DFT results

Crystal  Space group  Case  Method  Ionization energy [eV]
half-Heusler HfRhSb  F-43m  (111) surface, ending in Sb over Rh, from the bulk band edges  r²SCAN  4.90
AgCd2InS4  Cm  (010) slab, outermost layer AgCd2InS4, subsurface AgCd2InS4, from the bulk band edges  r2SCAN+rVV10  5.55